[DFT (PBEsol)] hafnium zirconium titanium oxide (HfZr₂TiO₈) (Cmm2, orthorhombic), neutral O vacancy (site 2 of 4), 24-site supercell: theoretical widest gap near the Fermi level = 2.417 eV, theoretical gap between filled and empty levels = 0.000 eV
[GFN1-xTB (tight binding)] Al₄P₂AsSb (Pmm2, orthorhombic): volume = 22.2 Å³/atom
[DFT (PBEsol)] SnPb₂Si₃Ge₆ (P31m, trigonal), neutral Pb vacancy, 36-atom host supercell, chemical potentials taken from the elemental phases: defect formation energy = 0.47 eV
[DFT (PBEsol)] titanium oxide (TiO₂) (I4₁/amd, tetragonal), at a (001) biaxial strain of +2.4%: lattice constant a = 6.042 Å, lattice constant c = 8.025 Å; vs expt.: unstrained TiO2 (anatase, I41/amd): a = 5.36, c = 9.53 Å (C-centred cell with 8 formula units)
[PET-OMat-S (machine-learned potential)] Heusler VFe₂Al, (1 1 0) facet, d_slab = 6.0 Å: surface energy = 2.75 J/m2
[DFT (PBE)] gallium aluminum oxide (GaAlO₃) (Cm, monoclinic), neutral Ga vacancy (6-fold site), 30-site supercell: mean outward shift of the defect site's first shell of neighbours = 0.164 Å, largest shift of a host atom = 0.319 Å
[DFT (PBEsol)] rubidium thallium oxide (RbTlO) (P4/nmm, tetragonal), (1 0 0) facet, d_slab = 12.7 Å: mean distance to the nearest neighbour = 2.286 Å, distance between the film's outermost nuclei = 9.999 Å, shortest distance between two atoms = 2.055 Å
[DFT (PBE)] AuCu5Sn6 (P-3m1), In substituting for Sn (site 3 of 3), 5.56% In: lattice constant a = 4.217 Å, lattice constant c = 15.61 Å, mean distance from the doped site to its 6 nearest neighbours = 2.803 Å, change in volume per atom = -0.287 %
[DFT-LDA] silver fluoride (Ag₂F) (P3̄m1, trigonal), (112̄0) facet, d_slab = 7.2 Å: density of states within about 0.2 eV of the Fermi level = 0.139 states/eV per atom
[DFT-LDA] rutile VO2 (P42/mnm), (100) surface, 11.3 Å film: surface energy = 1.16 J/m2
[DFT (PBE)] barium strontium hafnium oxide (BaSrHf₂O₆) (I4̄2m, tetragonal), (1 0 0) facet, d_slab = 5.8 Å (remark: doubtful: it includes the strain energy of another functional's geometry): surface energy = 0.99 J/m2
[DFT (PBE)] lithium tantalum niobium oxide (Li₂TaNbO₆) (C2, monoclinic): mean distance from Nb to its 6 nearest neighbours = 2.003 Å, mean distance from Ta to its 6 nearest neighbours = 2.004 Å
[TASK] MgPbSSe (R3m, rhombohedral), Cl atom occupying a Se lattice site, doped with 25% chlorine: theoretical widest gap near the Fermi level = 0.601 eV, theoretical gap between filled and empty levels = 0.000 eV
[DFT (PBE)] Li₄Zn₄As₃P (P4̄3m, cubic): mean electron mass = 0.06 m_e
[r2SCAN meta-GGA] chalcopyrite GaAlP₂, neutral Ga-on-Al antisite defect, 32-atom host supercell, chemical potentials taken from the elemental phases: defect formation energy = 0.44 eV
[DFT (PBE)] Ge₇S₂SeTe₄ (Cm, monoclinic), neutral Ge vacancy (site 6 of 7), 42-site supercell: theoretical widest gap near the Fermi level = 0.479 eV, theoretical gap between filled and empty levels = 0.000 eV
[MACE-MPA-0 (machine-learned potential)] Ti-Ta-Al compound TiTaAl₂ (Pmmm, orthorhombic): shear modulus (Hill average) = 68.87 GPa, Young's modulus (Hill average) = 180.2 GPa, Poisson's ratio (Hill average) = 0.308, longitudinal speed of sound in a polycrystal = 5.870 km/s, transverse speed of sound in a polycrystal = 3.093 km/s, elastic Debye temperature = 406.0 K
[DFT (PBEsol)] indium gallium sulfide (InGaS₂), 2D sheet (remark: doubtful): ionization energy = 6.55 eV
[r2SCAN meta-GGA] Hf₄SeS₃Te₄, neutral Se-on-Te antisite defect (site 1 of 2) in a sheet, 36-site supercell (remark: doubtful): work function = 4.72 eV
[r²SCAN+rVV10] Ni-Cu compound Ni₂Cu₃ (C2/m, monoclinic), (0 0 1) facet, d_slab = 12.0 Å (remark: doubtful: it includes the strain energy of another functional's geometry): surface energy = 2.84 J/m2
[RPBE] rubidium calcium cadmium chloride (Rb₄CaCd₃Cl₁₂) (Im3̄m, cubic) (remark: doubtful: it includes the strain energy of another functional's geometry): energy of formation = -1.80 eV/atom
[PET-OMat-S (machine-learned potential)] BiCuSeO (P4/nmm): volume = 17.7 Å³/atom
[DFT (PBE)] Ni-Zn-Al compound NiZnAl₂ (P2₁/m, monoclinic), (1 0 0) facet, d_slab = 12.4 Å: surface energy = 1.11 J/m2
[DFT (PBE)] Ir-Co compound IrCo₃ (Cmc2₁, orthorhombic), (1 1 0) facet, d_slab = 4.4 Å: surface energy = 2.64 J/m2